Computed values

Task: estimate the DFT-r2SCAN result for RbSc(CN2)2 [R-3m].
Answer: calculated band gap E_g 2.41 eV

Task: estimate the DFT-HSE06 result for orthorhombic Sr₃AlSb₃ [Pnma, orthorhombic].
Answer: calculated band gap E_g 0.77 eV
Measurements on Sr3AlSb3 (Cmce) find a band gap of 0.7 eV.

Task: estimate the DFT-HSE06 result for Zn5(ClO4)(NO3)9 [P1].
Answer: calculated band gap E_g 4.46 eV

Task: estimate the DFT-HSE06 result for monoclinic FePSe [P2₁/c, monoclinic].
Answer: calculated band gap E_g 0.95 eV

Task: estimate the DFT-r2SCAN result for tetragonal Mo₄CoSiB₂ [I4/mcm, tetragonal].
Answer: calculated band gap E_g 0.00 eV

Q: What does r2SCAN+U give for monoclinic FeOF [P2₁/c, monoclinic]?
A: The calculated band gap E_g is 2.86 eV.

Q: What does DD-r2SCANH give for NaCoS2 [R-3m]?
A: The calculated band gap E_g is 2.00 eV.

Q: What does DFT-PBE give for trigonal Cs₃MoF₆ [P3̄1m, trigonal]?
A: The calculated band gap E_g is 1.18 eV.